compound, system, theory, remark, "binding energy, positive = bound, referenced to 2 separate F interstitial atoms 5.5 Å into the amorphous SiO2, at EF = EV(a-HfO2) [eV]", "binding energy of 2 F atoms relative to separate interstitials 5.5 Å into amorphous SiO2 (positive if bound), Fermi level in the middle of the amorphous HfO2 band gap [eV]"
an O vacancy with added 2 F near the interface of amorphous HfO2 on amorphous SiO2 (model 2), 0.3 Å into the amorphous HfO2 from interface 1, HSE06, one site in one model; a lower structure may be missing; not checked against measurements, 2.73, 5.23